- V_O carrying 2 extra H atoms near the HfSiO4/Si(001) heterointerface, 0.4 Å inside the amorphous HfSiO4 layer from interface 1, the top (001) Si face: DFT-HSE06 (remark: one site in one model; the passivant doesn't stay bonded at the defect; not checked against measurements) binding energy (positive if bound) relative to 2 separate atoms of interstitial H 7.6 Å into the amorphous HfSiO4 (Fermi level at mid-gap of Si) 1.36 eV, binding energy (positive if bound) relative to 2 separate atoms of interstitial H 7.6 Å into the amorphous HfSiO4 (Fermi level at the CBM of Si) 0.47 eV